Computed values

formula	space group	system	method	remark	result	observed
SbCr2AlO6	R3, #146	-	PBEsol+DMFT	-	theoretical energy gap 2.5 eV	-
HgF (mercury(I) fluoride)	I4/mmm, #139	pressurized to 1 GPa	optPBE-vdW	without LO-TO splitting	maximum zone-center phonon frequency (no LO-TO splitting) 318 cm-1	-
cesium sodium iridium chloride (Cs2NaIrCl6)	Fm-3m, #225	-	SevenNet-l3i5 (machine-learned potential)	-	longitudinal sound velocity vl (polycrystalline) 2.886 km/s; polycrystalline transverse sound velocity 1.565 km/s; Debye characteristic temperature from elastic data 169.6 K	-
Ti4MoC2N3	R3m	-	PET-OMat-S (machine-learned potential)	-	minimum optical phonon frequency ω_min at the Γ point (imaginary modes negative) 107.8 cm-1	-
BiF3 (bismuth fluoride)	P6_3/mmc, #194	pressurized to 5 GPa	HSE06	-	strong-absorption onset (α = 10 μm⁻¹) 6.956 eV; reflectance (589 nm) 8.298 %; refractive index at 589 nm 1.809; imaginary part of the refractive index at 589 nm 0.000; refractive index at 193 nm 2.324; imaginary part of the refractive index at 193 nm 0.000	BiF3 (phase not stated) at ambient pressure: refractive index = 1.74 (at 589 nm)
MnGa2Al6	P-62m	-	PBEsol	-	enthalpy of formation -0.1 eV per atom	-
CaTe2O5	C2/c, #15	-	WC	doubtful: it includes the strain energy of another functional's geometry	enthalpy of formation -1.7 eV per atom	-
La-Cu-Zn compound La3Cu2Zn4	C2/m, #12	-	PBEsol	-	theoretical energy gap 0.0 eV	-
lanthanum nickel germanide (LaNi2Ge2)	I4/mmm, #139	-	PBEsol	-	volume per atom 17 Å^3/atom	-
potassium lanthanum tin oxide (KLaSn2O6)	I-42m, #121	(001) plane strained biaxially by -2%	PBEsol	-	electron band mass 0.33 m0	-
Ir2VAl	Fm-3m	-	r2SCAN	-	enthalpy of formation -0.7 eV per atom	-
Ga6AlAs6Sb	R3m, #160	+3% biaxial strain in (11-20), no Poisson relaxation	r2SCAN	-	⟨dNN⟩ 2.515 angstrom; smallest first-neighbour distance of gallium 2.501 angstrom; d_max from Ga to its first coordination shell 2.728 angstrom	-